Computed values

Hf3Mn2Au (P4/mmm, #123) / DFT (r2SCAN) / dNN(Hf–Mn) 2.83 angstrom / dNN(Hf–Au) 2.95 angstrom
TaCoGa (P-62m, #189) / DFT (r2SCAN) / dNN(Co–Ga) 2.44 angstrom / dNN(Ta–Co) 2.63 angstrom